{"compound": "Sr2Ir3Rh", "space_group": "R-3m", "method": "vdW-DF-cx", "average DOS within approximately ±0.2 eV of the Fermi level [states/eV per atom]": 1.028}